When gallium replacing germanium (site 5 of 8) in Sn₃Ge₈Si₃ in Cm, no. 8 (sublattice concentration 1/16) is calculated with r²SCAN, the lattice constant a is 13.63 Å, the lattice constant b is 4.072 Å, the lattice constant c is 12.41 Å, the mean distance from the doped site to its 4 nearest neighbours is 2.460 Å and the change in volume per atom is -0.180 %.